With HSE06, we obtain for Rb2Cu2HfS4 (C222) (+1.5% uniaxial strain along [001]) (remark: without LO-TO splitting) a highest zone-center phonon of 389 cm-1.

With HSE06, we obtain for CaIrMnSi$_2$ (I$\bar{4}$m2) a density of states within about 0.2 eV of the Fermi level of 0.340 states/eV per atom, a spin polarisation near the Fermi level of 16.80 %, a shear modulus (Hill average) of 70.03 GPa, a Young's modulus (Hill average) of 167.2 GPa, an elastic constant C11 of 149.6 GPa and an elastic constant C12 of 30.21 GPa.